First-principles data

Formula & Symmetry & Case & experiment & Theory & Result \\
\hline
AlAuO$_2$ & Pna2$_1$, no. 33 & - & - & GGA-PBEsol & wavenumber of the lowest-lying optical phonon at the Brillouin zone centre (negative if imaginary) 23.25 1/cm \\
AlScPAs & R3m, no. 160 & +1% biaxial strain in the (11-20) plane & - & r²SCAN & wavenumber of the lowest-lying optical phonon at the Brillouin zone centre (negative if imaginary) 35.96 1/cm; orientationally averaged electronic relative permittivity ε$_r$,∞ 8.136; orientationally averaged refractive index in the long-wavelength limit 2.852 \\
CdSiO$_3$ (cadmium metasilicate) & R$\bar{3}$, no. 148 & - & CdSiO3 (orthorhombic): refractive index 1.739 (at 589 nm) & r²SCAN & wavenumber of the lowest-lying optical phonon at the Brillouin zone centre (negative if imaginary) 123.0 1/cm; orientationally averaged electronic relative permittivity ε$_r$,∞ 3.804; orientationally averaged refractive index in the long-wavelength limit 1.950; birefringence (n$_e$ − n$_o$) 0.117 \\
In$_2$K$_3$Br$_5$ & I4/mmm, no. 139 & - & - & BLYP & wavenumber of the lowest-lying optical phonon at the Brillouin zone centre (negative if imaginary) 21.23 1/cm \\
Os4Si3Ge & R3 & - & - & GGA-PBEsol & wavenumber of the lowest-lying optical phonon at the Brillouin zone centre (negative if imaginary) 118.1 1/cm \\
RbScCdF6 & P312 & - & - & GGA-PBEsol & wavenumber of the lowest-lying optical phonon at the Brillouin zone centre (negative if imaginary) 68.60 1/cm; orientationally averaged electronic relative permittivity ε$_r$,∞ 2.114; orientationally averaged refractive index in the long-wavelength limit 1.454; birefringence (n$_e$ − n$_o$) -0.077 \\
AlGa$_2$BSb$_4$ & P3m1, no. 156 & +1% biaxial strain in the (0001) plane & - & GGA-PBEsol & wavenumber of the lowest-lying optical phonon at the Brillouin zone centre (negative if imaginary) 36.07 1/cm \\
ordered MgS$_{0.8}$Te$_{0.2}$ & I$\bar{4}$m2, no. 119 & - & - & r²SCAN & wavenumber of the lowest-lying optical phonon at the Brillouin zone centre (negative if imaginary) 54.17 1/cm \\